Simulation summary

(001)-oriented polar orthorhombic Hf0.5Zr0.5O2 (space group Pca2_1) between short-circuited tantalum-terminated TaN(111) electrodes, t = 8 cation layers, ordered alloy, B1 TaN strain-matched to the film, abrupt monodomain model, P = 0 for cubic fluorite, 1/2 excess F per outermost cation at the top interface, P pointing from bottom to top; r2SCAN+rVV10 (remark: not checked against measurements; an electrode reconstructed); P_⊥ (E = 0, mid-film structure, vs. cubic fluorite): 51.8 μC cm⁻²; dielectric displacement at the film centre: 51.2 μC cm⁻²; out-of-plane strain ε_zz in the middle of the film (vs. bulk at the same in-plane lattice constants): 0.0 %
Ru (Fm-3m), in shear on (111) along [-1-12], other stresses relaxed; DFT-r2SCAN (remark: past the first instability in r2SCAN); minimum eigenvalue of the acoustic tensor at 10.5% shear strain: 120.2 GPa; minimum eigenvalue of the acoustic tensor at 14% shear strain: 115.2 GPa; minimum eigenvalue of the acoustic tensor at 24.5% shear strain: 2.4 GPa
a Ga dangling bond (backed by three N) with added OH near the interface of SiO2 on the polar faces of Al0.25Ga0.75N, 0.6 Å into the Al0.25Ga0.75N from interface 1, the metal face, (0001), of Al0.25Ga0.75N against SiO2; DFT-r2SCAN (remark: one site in one model; one charge is only metastable; a lower structure may be missing; the passivant also bonds to other atoms; the same calculation in HSE06 missed its lab check); energy of the +2/+1 transition level relative to the valence-band edge of Al0.25Ga0.75N: -0.47 eV; energy of the +2/0 transition level relative to the valence-band edge of Al0.25Ga0.75N: -0.54 eV; energy of the +1/0 transition level relative to the valence-band edge of Al0.25Ga0.75N: -0.61 eV
InGaZnO4 in a low-density amorphous state at 5.53 g/cm³, O atom (bonded to 1 In and 2 Ga; 2.90 Å from the defect) at an O vacancy with one H 2.7 Å away (charge -1; as H on metal; the missing O was bonded to 2 In and 1 Zn; the metals nearest to the vacant site are Zn at 1.7 Å, In at 1.7 Å, In at 2.3 Å, Zn at 3.2 Å and In at 3.3 Å); DFT-r2SCAN (remark: such values missed their lab check; a learned potential made the glass; metals trap two of the electrons, and in HSE06 such forms are almost never as stable as charge +1); oxygen-17 quadrupolar coupling C_Q: 4.06 MHz; η_Q: 0.32
wurtzite GaN (P63mc), Mn on Ga's site next to a vacancy of Ga, charge +2, spin 5/2, about Cs symmetry, nucleus: N with 3 Ga at 1.93 to 1.94 Å, 5.13 Å from the atom with the most spin; DFT-HSE06 (remark: a state with opposed spins is lower; the ground state is unsure); a_iso(¹⁴N): 6.77 MHz; ¹⁴N anisotropic hyperfine constant b (A∥ = a + 2b): 7.83 MHz; e²Qq/h (¹⁴N): 4.49 MHz; quadrupolar asymmetry parameter η_Q: 0.02; atomic spin population (Voronoi partitioning): 0.876 electrons; s-orbital spin population in the atom's PAW sphere: 0.023 electrons
hydroxylated wurtzite ZnO(0001), with 5.6 bridging OH per nm², O atom (in CH4GaO; bonded to H and Ga, and to Zn of the surface) of the adsorbed product of the step O-GaMe2* + H2O → O-GaMe(OH)* + CH4 (earlier: GaMe3 binds at O-H and loses Me as CH4), coverage 0.92 per nm²; HSE06 ΔSCF on r2SCAN+rVV10 geometries (remark: its lab check passed, but had no case like this; the slab has an unscreened polarization field; the slab's own field lowers the top's lines by roughly 0.2 eV against the substrate's; the product may have lower forms); O 1s core-level binding energy (CLBE, from the surface's pre-adsorption vacuum level, aligned to one measured peak): 535.01 eV; O 1s chemical shift referenced to the substrate's own O 1s line: 1.89 eV
Ge vacancy near the SiO2/Si0.5Ge0.5(001) interface (Si0.5Ge0.5 strained to Si), 6.4 Å from interface 1 on the Si0.5Ge0.5 side, at a site with 2 Ge and 2 Si nearest neighbours; HISS (remark: one site in one model; a nearby site is lower; a lower state of another sort isn't counted; the same calculation in HSE06 missed its lab check); Hubbard U of the defect level, U_eff, with q = 0 as the middle charge state: 0.54 eV; Hubbard U of the defect level, U_eff, with q = -1 as the middle charge state: 0.39 eV; Hubbard U of the defect level, U_eff, with q = -2 as the middle charge state: 0.43 eV
β-Ga2O3 (C2/m), complex of Si replacing Ga and Fe replacing Ga, charge +1, spin 5/2, on the Ga site with 4 O at a mean 1.84 Å and the Ga site with 6 O at a mean 2.00 Å, about Cs symmetry, nucleus: Ga with 4 O at 1.83 to 1.87 Å, 3.34 Å from the atom with the most spin, mean of 2 alike; DFT-HSE06 (remark: the isotropic part lacks core polarization); ⁶⁹Ga principal hyperfine coupling constant (smallest in magnitude): 2.91 MHz; intermediate-magnitude principal value of the ⁶⁹Ga hyperfine tensor: 3.40 MHz; ⁶⁹Ga principal hyperfine coupling constant (largest in magnitude): 5.37 MHz